DFT results

[HSE06] V3O2F6 in P-1: computed band gap = 2.15 eV
[r2SCAN+rVV10] Sn4Sb3Te in Cmmm, orthorhombic: computed band gap = 0.00 eV
[HSE06] KNa2BS3 in Pmmn, orthorhombic: computed band gap = 3.53 eV
[HSE06] CaAg2RuF8 in P2/m, monoclinic: computed band gap = 2.11 eV